First-principles data

Crystal; Symmetry; System; Method; Result
MnHf6P2; #189; -; DFT-LDA; net spin moment 0.0 μ_B/atom
ZrTi2V2N5; R-3m; S substituting for N (next to 6 V), 1 in 20; r2SCAN meta-GGA; "spin polarization around the Fermi energy -13.93 %; net spin magnetic moment per cell 1.47 μ_B; largest atomic spin magnetic moment 1.557 μ_B"